Calculated properties

| Crystal | Symmetry | Method | Energy of mixing ΔE_mix (reference states: GaAl3O6 and GaSc3O6, both in space group R3) [meV per atom] |
|---|---|---|---|
| GaScAl2O6 | No. 146 | PBEsol | 22.20 |